DFT results

Bi4Zr4Cd3Zn [I4mm] by DFT (PBEsol) -> wavenumber of the lowest-lying optical phonon at the Brillouin zone centre (negative if imaginary) 55.00 1/cm
merenskyite (palladium ditelluride), -2% uniaxial strain along [11-20] by DFT (r2SCAN) -> wavenumber of the lowest-lying optical phonon at the Brillouin zone centre (negative if imaginary) 77.03 1/cm
δ-Al3Pd2, +2% biaxial strain in the (11-20) plane, other dimensions held by EAM (force field) -> wavenumber of the lowest-lying optical phonon at the Brillouin zone centre (negative if imaginary) 70.03 1/cm
NiLaO4 [P-1], +1% uniaxial strain along [001] by PET-OMat-S (machine-learned potential) -> wavenumber of the lowest-lying optical phonon at the Brillouin zone centre (negative if imaginary) 90.45 1/cm